{"compound": "α-cristobalite SiO2(101) with 4.9 single silanols per nm²", "system": "O atom (in F4HO2W; bonded to H and O; donating an H bond to O) of the adsorbed product of the step O-WF5* + H2O2 → O-WF4(OOH)* + HF (earlier: WF6 binds at O-H and loses F as HF), coverage 0.61 per nm²", "method": "r²SCAN ΔSCF on r²SCAN+rVV10 geometries", "remark": "its lab check passed, but had no case like this; the product may have lower forms", "O 1s CLS in the initial-state approximation, relative to the substrate peak [eV]": 1.94}